DFT results

crystal & theory & remark & result \\
\hline
oxygen on a monolayer of Ti on Zr on Ti(0001) at +2% strain & BEEF-vdW (Quantum ESPRESSO, free layers: 2, k points: 12, layers: 4) & a layer is far from its own lattice & oxygen adsorption energy (θ = 1/4 ML) -6.11 eV; ΔE$_{ads}$(O, 1/4 → 1/2 ML) -5.70 eV \\
atomic oxygen on a -0.4% strained Re(0001) surface & r2SCAN (our DFT code, cutoff ev: 450, free layers: 2, k points: 12, layers: 4) & - & oxygen adsorption energy (θ = 1/4 ML) -3.81 eV; ΔWF at 1/4 ML coverage 0.11 eV \\
atomic oxygen on a +1.3% strained Ir(111) surface & r2SCAN (VASP, free layers: 2, layers: 4) & - & oxygen adsorption energy (θ = 1/4 ML) -1.88 eV; ΔWF at 1/4 ML coverage 0.02 eV \\
oxygen on Ni(111) at -4.5% strain & the mean of r2SCAN and BEEF-vdW & - & oxygen adsorption energy (θ = 1/4 ML) -2.14 eV; ΔE$_{ads}$(O, 1/4 → 1/2 ML) -0.81 eV; differential O adsorption energy from 1/2 to 1 ML 0.94 eV; ΔWF at 1/4 ML coverage 0.98 eV; energy cost of switching the first and second atomic layers with O on the surface 0.00 eV atom⁻¹ \\
chemisorbed O on 1 ML of Ru on Pd-covered Pt(111) strained by -0.7% & BEEF-vdW (Quantum ESPRESSO, free layers: 2, k points: 12, layers: 4) & - & oxygen adsorption energy (θ = 1/4 ML) -3.10 eV \\
chemisorbed oxygen on Au(111) & HSE06 (our DFT code, free layers: 2, k points: 16, layers: 4) & - & oxygen adsorption energy (θ = 1/4 ML) 0.44 eV; ΔWF at 1/4 ML coverage 0.67 eV \\
O adsorbed on monolayer Tc on Ru/Rh(111) & the mean of r2SCAN and BEEF-vdW & - & oxygen adsorption energy (θ = 1/4 ML) -3.72 eV; ΔE$_{ads}$(O, 1/4 → 1/2 ML) -3.36 eV; energy cost of switching the first and second atomic layers with O on the surface 0.22 eV atom⁻¹ \\
chemisorbed O on 1 ML of Re on Os-covered Pd(111) strained by +3% & the mean of r2SCAN and BEEF-vdW & - & oxygen adsorption energy (θ = 1/4 ML) -3.74 eV; ΔWF at 1/4 ML coverage -0.06 eV; energy cost of switching the first and second atomic layers with O on the surface 0.30 eV atom⁻¹ \\
oxygen on Pd(111) at +3% strain & r2SCAN (VASP, free layers: 2, k points: 12, layers: 4) & - & oxygen adsorption energy (θ = 1/4 ML) -1.72 eV; surface-normal vibrational wavenumber of O at 1/4 ML 418 cm⁻¹ \\
O* on the Pd(111)-supported Ir monolayer with +0.5% applied strain & the mean of r2SCAN and BEEF-vdW & - & oxygen adsorption energy (θ = 1/4 ML) -2.25 eV; ΔE$_{ads}$(O, 1/4 → 1/2 ML) -1.71 eV; differential O adsorption energy from 1/2 to 1 ML -0.85 eV; ΔWF at 1/4 ML coverage 0.11 eV; surface-normal vibrational wavenumber of O at 1/4 ML 431 cm⁻¹; energy cost of switching the first and second atomic layers with O on the surface 0.13 eV atom⁻¹ \\
O* on the Ir(111)-supported Re monolayer with +2% applied strain & r2SCAN (VASP, free layers: 3, k points: 16, layers: 7) & - & oxygen adsorption energy (θ = 1/4 ML) -3.65 eV; ΔWF at 1/4 ML coverage -0.09 eV \\
O* on the Os(0001)-supported Rh monolayer with -2.3% applied strain & BEEF-vdW (VASP, free layers: 2, k points: 12, layers: 4, spin orbit: False) & - & oxygen adsorption energy (θ = 1/4 ML) -1.72 eV; surface-normal vibrational wavenumber of O at 1/4 ML 470 cm⁻¹ \\
atomic oxygen on a +3% strained Rh(111) surface & HSE06 (our DFT code, free layers: 2, k points: 16, layers: 4) & - & oxygen adsorption energy (θ = 1/4 ML) -2.16 eV; ΔWF at 1/4 ML coverage 0.73 eV \\
O* on the Pd(111)-supported W monolayer & the mean of r2SCAN and BEEF-vdW & - & oxygen adsorption energy (θ = 1/4 ML) -3.96 eV; energy cost of switching the first and second atomic layers with O on the surface 0.91 eV atom⁻¹ \\
oxygen on a monolayer of Al on Rh on Al(111) at +2% strain & r2SCAN (VASP, free layers: 4, k points: 16, layers: 7) & - & oxygen adsorption energy (θ = 1/4 ML) -4.59 eV; ΔWF at 1/4 ML coverage 0.14 eV \\
chemisorbed oxygen on Hf(0001) & the mean of r2SCAN and BEEF-vdW & - & oxygen adsorption energy (θ = 1/4 ML) -6.23 eV; ΔE$_{ads}$(O, 1/4 → 1/2 ML) -6.05 eV; differential O adsorption energy from 1/2 to 1 ML -5.31 eV; ΔWF at 1/4 ML coverage -0.29 eV; surface-normal vibrational wavenumber of O at 1/4 ML 447 cm⁻¹; energy cost of switching the first and second atomic layers with O on the surface 0.00 eV atom⁻¹ \\
oxygen on a monolayer of Re on W(110) at -3% strain & HSE06 (VASP, free layers: 2, layers: 4) & - & oxygen adsorption energy (θ = 1/4 ML) -3.27 eV; ΔE$_{ads}$(O, 1/4 → 1/2 ML) -3.06 eV; ΔWF at 1/4 ML coverage 0.23 eV \\
O/Zr(1 ML)/Hf/Zr(0001) system subjected to +2% strain & the mean of r2SCAN and BEEF-vdW & - & oxygen adsorption energy (θ = 1/4 ML) -6.06 eV; surface-normal vibrational wavenumber of O at 1/4 ML 423 cm⁻¹; energy cost of switching the first and second atomic layers with O on the surface -0.016 eV atom⁻¹ \\
oxygen on a monolayer of Al on Ag(111) & the mean of r2SCAN and BEEF-vdW & - & oxygen adsorption energy (θ = 1/4 ML) -4.47 eV; ΔE$_{ads}$(O, 1/4 → 1/2 ML) -4.57 eV; differential O adsorption energy from 1/2 to 1 ML -5.50 eV; ΔWF at 1/4 ML coverage -0.18 eV; surface-normal vibrational wavenumber of O at 1/4 ML 333 cm⁻¹; energy cost of switching the first and second atomic layers with O on the surface 2.1 eV atom⁻¹ \\
oxygen on a monolayer of Ni on Pd on Pt(111) at -2.5% strain & PET-MAD (a learned potential) & - & oxygen adsorption energy (θ = 1/4 ML) -4.36 eV; ΔE$_{ads}$(O, 1/4 → 1/2 ML) -3.75 eV; differential O adsorption energy from 1/2 to 1 ML -2.40 eV; surface-normal vibrational wavenumber of O at 1/4 ML 429 cm⁻¹ \\
oxygen on Ag(111) at -4% strain & BEEF-vdW (Quantum ESPRESSO, free layers: 3, k points: 12, layers: 6) & - & oxygen adsorption energy (θ = 1/4 ML) -0.36 eV; ΔWF at 1/4 ML coverage 1.7 eV \\
chemisorbed O on 1 ML of Rh on Ru-covered Pt(111) strained by +2% & the mean of r2SCAN and BEEF-vdW & - & oxygen adsorption energy (θ = 1/4 ML) -2.07 eV; ΔE$_{ads}$(O, 1/4 → 1/2 ML) -1.57 eV; energy cost of switching the first and second atomic layers with O on the surface -0.13 eV atom⁻¹ \\
O* on the Ag(111)-supported Tc monolayer & HSE06 (our DFT code, free layers: 2, k points: 12, layers: 4) & - & oxygen adsorption energy (θ = 1/4 ML) -4.87 eV; ΔWF at 1/4 ML coverage -0.67 eV \\
oxygen on Pt(111) at -1.3% strain & the mean of r2SCAN and BEEF-vdW & - & oxygen adsorption energy (θ = 1/4 ML) -0.93 eV; surface-normal vibrational wavenumber of O at 1/4 ML 474 cm⁻¹; energy cost of switching the first and second atomic layers with O on the surface 0.00 eV atom⁻¹ \\
oxygen on a monolayer of Co on Ni(111) at -2% strain & the mean of r2SCAN and BEEF-vdW & - & oxygen adsorption energy (θ = 1/4 ML) -2.49 eV; ΔE$_{ads}$(O, 1/4 → 1/2 ML) -1.45 eV; differential O adsorption energy from 1/2 to 1 ML -0.63 eV; energy cost of switching the first and second atomic layers with O on the surface 0.079 eV atom⁻¹ \\
chemisorbed oxygen on Nb/Hf(0001) capped with one monolayer of Hf & BEEF-vdW (VASP, free layers: 2, k points: 12, layers: 4) & - & oxygen adsorption energy (θ = 1/4 ML) -6.15 eV \\
O* on the Ru(0001)-supported Pd monolayer with -1.3% applied strain & BEEF-vdW (Quantum ESPRESSO) & - & oxygen adsorption energy (θ = 1/4 ML) -0.66 eV \\
atomic oxygen on a +2% strained Co(0001) surface & r2SCAN (VASP, free layers: 3, k points: 12, layers: 6) & - & oxygen adsorption energy (θ = 1/4 ML) -2.85 eV; ΔE$_{ads}$(O, 1/4 → 1/2 ML) -2.05 eV; differential O adsorption energy from 1/2 to 1 ML -1.14 eV \\
O* on the Pt(111)-supported Al monolayer & r2SCAN (VASP, cutoff ev: 600, free layers: 3, k points: 16, layers: 6, spin orbit: False) & - & oxygen adsorption energy (θ = 1/4 ML) -4.90 eV; surface-normal vibrational wavenumber of O at 1/4 ML 457 cm⁻¹ \\
oxygen on a monolayer of Re on Tc on Re(0001) & BEEF-vdW (VASP, free layers: 2, k points: 12, layers: 4, spin orbit: False) & - & oxygen adsorption energy (θ = 1/4 ML) -3.43 eV; surface-normal vibrational wavenumber of O at 1/4 ML 519 cm⁻¹ \\
oxygen on a monolayer of Ni on Cu on Ni(111) at +1% strain & r2SCAN (our DFT code, four layers) & - & oxygen adsorption energy (θ = 1/4 ML) -2.97 eV; ΔE$_{ads}$(O, 1/4 → 1/2 ML) -1.75 eV \\
oxygen adlayer on a Pt(ML)/Pt/Pd(111) stack subjected to +1% strain & BEEF-vdW (VASP) & - & oxygen adsorption energy (θ = 1/4 ML) -0.99 eV; surface-normal vibrational wavenumber of O at 1/4 ML 435 cm⁻¹ \\